{"compound": "monoclinic O2Zr", "system": "Ge-Sc pair (Ge_Zr–Sc_Zr), charge 0, spin 1/2, about C1 symmetry, nucleus: Zr with 7 O at 2.04 to 2.29 Å, 6.73 Å from the atom with the most spin", "method": "PBEsol on HSE06 geometries", "remark": "a lower, rearranged state exists", "⁹¹Zr quadrupole coupling constant CQ [MHz]": -24.0, "net unpaired spin inside the atomic Voronoi polyhedron [electrons]": 0.001}
{"compound": "HfO4Zr", "space_group": "Pc", "system": "Sc-W pair (Sc_Hf–W_Hf), polar orthorhombic phase, Hf and Zr in alternate (001) planes, charge 0, spin 1/2, about C1 symmetry, nucleus: Zr with 7 O at 2.03 to 2.27 Å, 3.41 Å from the atom with the most spin", "method": "HSE06 hybrid DFT", "remark": "not checked against measurements", "⁹¹Zr quadrupole coupling constant CQ [MHz]": -25.2, "η_EFG": 0.79}